Computed values

formula	space group	system	functional	remark	result
I-covered Nb(110) at a coverage of 13.0 I atoms/nm², starting from the clean surface	-	0.92 nm² surface cell	r2SCAN+rVV10	a rebuilt layer, which a real surface needn't reach	mean Bader charge before modification of surface Nb bonded to 1 I of the added atoms 0.00 e; mean Bader charge of surface Nb bonded to 1 added I, after modification 0.11 e; initial mean bond distance to back-bonded Nb neighbours, intact bonds, for surface Nb that takes up 1 added I 2.837 Å; ⟨d(Nb–Nb)⟩ of the intact back bonds after modification for surface Nb bonded to 1 of the added I atoms 2.845 Å
amorphous Ga-Zn oxide (Ga:Zn = 1:5)	-	Ga atom (bonded to 4 O; 3.16 Å from the defect) at an O vacancy holding one H (charge -1; as H on metal; the missing O was bonded to 1 Ga and 3 Zn; nearest metals Ga at 1.6 Å, Zn at 1.8 Å, Zn at 2.1 Å, Zn at 2.7 Å and Ga at 3.2 Å)	r²SCAN	such values missed their lab check; a learned potential made the glass; metals trap two of the electrons, and in HSE06 such forms are almost never as stable as charge +1	⁷¹Ga quadrupole coupling C_Q (eQV_zz/h) 16.4 MHz; quadrupole asymmetry parameter η 0.55
initially bare ZrN(100), after adsorbing 1.2 H per nm²	-	reaction H(g) → H(surface), 0.84 nm² cell	r2SCAN+rVV10	not checked against measurements	mean energy change of the reaction on going from zero to this coverage -2.61 eV
hexagonal Ti2AlN	P6_3/mmc, no. 194	substitutional Re impurity at the Ti site (Re(Ti))	RPBE on r2SCAN geometries	not checked against measurements	solution energy of Re relative to bulk Re and bulk Ti 2.26 eV
post-reaction adduct of the vapor-phase protonolysis Ta(N(CH3)2)5 + CH3OH → Ta(N(CH3)2)4(CH3O) + HN(CH3)2	-	calculated as a singlet	PW6B95-D3(BJ)//ωB97X-D3(BJ)	not checked against measurements	enthalpy at 298 K with respect to the infinitely separated reactants -112.2 kJ/mol
amorphous In-Zn oxide (In:Zn = 1:1)	-	O atom (bonded to 3 In and 1 Zn; 2.76 Å from the defect) at an O vacancy (charge +2; the missing O was bonded to 2 In and 2 Zn; nearest metals In at 2.4 Å, In at 2.7 Å, Zn at 2.7 Å, Zn at 2.7 Å and Zn at 2.7 Å)	r²SCAN	not checked against measurements; a learned potential made the glass; without the cell's charged background, about 0.2 eV higher per unit of positive charge; with the core hole its sign may differ	ΔEB(O 1s, initial state) with respect to the pristine-film O average 0.48 eV; defect-induced initial-state shift in the O 1s binding energy of the same atom 0.36 eV
(111) face of TiN with NH filling all positions of the missing next nitrogen layer	-	surface N atom (bonded to H and 3 Ti, and to B of the adsorbate; donating an H bond to N; 0.4 Å above the adsorbate-free surface's top heavy atom) beside intact adsorbed BCl3, surface concentration Γ = 1.08 nm⁻²	PBEsol ΔSCF on r2SCAN+rVV10 geometries	its lab check passed, but had no case like this; an idealized termination	N 1s core-level binding energy (CLBE, Fermi-level reference, aligned to one measured peak) 397.60 eV; ΔBE(N 1s) vs. the substrate peak 0.16 eV
intermediate of the gas-phase ligand exchange In(CH3)3 + Al(N(CH3)2)3 → In(N(CH3)2)(CH3)2 + Al(N(CH3)2)2(CH3)	-	on the singlet surface, new bonds made with the old ones still present	r2SCAN-D4//ωB97X-D3(BJ)	not checked against measurements	enthalpy at 298 K with respect to the infinitely separated reactants -103.4 kJ/mol